Simulation summary

r2SCAN on HSE06 geometries run on A-La2O3, Cr_{La}, charge +1, spin 1, about C3v symmetry, nucleus: La with 7 O at 2.33 to 2.69 Å, 3.38 Å from the atom with the most spin, mean of 3 alike (remark: hardly checked against measurements for such a metal; the isotropic part lacks core polarization) finished: isotropic ¹³⁹La hyperfine coupling a = 20.8 MHz, axial ¹³⁹La hyperfine coupling b (A∥ = a + 2b) = 1.29 MHz
DD-PBE0 on HSE06 geometries run on orthorhombic HfO2 (space group Pca2_1), La_{Hf}-Mg_{Hf} pair, charge 0, spin 1/2, about C1 symmetry, nucleus: La with 8 O at 2.19 to 2.99 Å, part of the defect, 4.04 Å from the atom with the most spin (remark: the electron may be partly the host's own; the isotropic part lacks core polarization) finished: isotropic ¹³⁹La hyperfine coupling a = 0.43 MHz, axial ¹³⁹La hyperfine coupling b (A∥ = a + 2b) = 1.34 MHz